* Hf₂Ir₃Ni₃ in Pmmm, no. 47: optPBE-vdW electronic density of states near the Fermi level (within about 0.4 eV) 0.791 states/eV per atom
* HfZrN₂ in P6₃/mmc, no. 194: HSE06 electronic density of states near the Fermi level (within about 0.4 eV) 0.070 states/eV per atom
* Fe₆AlGa in P4/mmm, no. 123, 1 + 1 superlattice: TASK electronic density of states near the Fermi level (within about 0.4 eV) 0.659 states/eV per atom, DOS spin polarization near E_F -57.08 %, largest atomic spin magnetic moment 2.653 μB
* Lu3AlO in Pm-3m: PBEsol electronic density of states near the Fermi level (within about 0.4 eV) 0.594 states/eV per atom
* Mg₄Ta₂Pd₃Pt₃ in Pmma, no. 51, 2 + 2 superlattice: TM electronic density of states near the Fermi level (within about 0.4 eV) 0.448 states/eV per atom
* Mg2Pt2AlGa in P-3m1, 2 + 2 superlattice: revTPSS electronic density of states near the Fermi level (within about 0.4 eV) 0.310 states/eV per atom
* NpAlGa in P6/mmm, no. 191, 2 + 2 superlattice: HSE06 electronic density of states near the Fermi level (within about 0.4 eV) 0.531 states/eV per atom, DOS spin polarization near E_F 15.85 %, largest atomic spin magnetic moment 3.837 μB
* YLuGe₂ in Pmma, no. 51, 1 + 1 superlattice: HSE06 electronic density of states near the Fermi level (within about 0.4 eV) 0.373 states/eV per atom
* Ni₂Pd₂Si in Cmmm, no. 65, 3 + 3 superlattice: PBEsol electronic density of states near the Fermi level (within about 0.4 eV) 0.793 states/eV per atom
* Zr8Rh2CuAg in Pmmm, 1 + 1 superlattice: PBEsol electronic density of states near the Fermi level (within about 0.4 eV) 0.657 states/eV per atom
* CrV2C in Cmcm: TM electronic density of states near the Fermi level (within about 0.4 eV) 0.673 states/eV per atom
* HfTiFe₈Zn₂ in P4̄m2, no. 115, 2 + 2 superlattice: r2SCAN (remark: doubtful) electronic density of states near the Fermi level (within about 0.4 eV) 0.711 states/eV per atom, DOS spin polarization near E_F -30.86 %
* Ta₄Al₃Si₃ in P2/m, no. 10, 1 + 1 superlattice: AM05 electronic density of states near the Fermi level (within about 0.4 eV) 0.455 states/eV per atom
* TaTeS₃ in Ama2, no. 40: WC electronic density of states near the Fermi level (within about 0.4 eV) 0.306 states/eV per atom
* Zr₄C₃S in Cmmm, no. 65: LDA electronic density of states near the Fermi level (within about 0.4 eV) 0.297 states/eV per atom
* MgLa₂CN in Cmmm, no. 65, 1 + 1 superlattice: HSEsol electronic density of states near the Fermi level (within about 0.4 eV) 0.341 states/eV per atom
* MnFeCo₂Ge₂ in Pmc2₁, no. 26, 1 + 1 superlattice: v2-sregTM electronic density of states near the Fermi level (within about 0.4 eV) 0.567 states/eV per atom, DOS spin polarization near E_F -34.13 %, largest atomic spin magnetic moment 3.287 μB
* VWB₂ in Imm2, no. 44: LDA electronic density of states near the Fermi level (within about 0.4 eV) 0.517 states/eV per atom
* TiNb in P6̄m2, no. 187, 1 + 1 superlattice: HSE06 electronic density of states near the Fermi level (within about 0.4 eV) 0.955 states/eV per atom
* Ni₂CuAuSn₈ in P4/mmm, no. 123, 2 + 2 superlattice: r2SCAN (remark: doubtful: the k-mesh, or the interpolation on it, may be too coarse) electronic density of states near the Fermi level (within about 0.4 eV) 0.424 states/eV per atom
* PdAu in Fd-3m, 2 + 2 superlattice: PBEsol electronic density of states near the Fermi level (within about 0.4 eV) 0.729 states/eV per atom
* TaMoMnGe in F4̄3m, no. 216: PBEsol electronic density of states near the Fermi level (within about 0.4 eV) 0.798 states/eV per atom, DOS spin polarization near E_F -39.88 %, largest atomic spin magnetic moment 1.541 μB
* Zn₂GaAl in C2/m, no. 12: r2SCAN+D4 electronic density of states near the Fermi level (within about 0.4 eV) 0.289 states/eV per atom
* W₄B₃C₃ in C2/m, no. 12, 2 + 2 superlattice: r2SCAN electronic density of states near the Fermi level (within about 0.4 eV) 0.311 states/eV per atom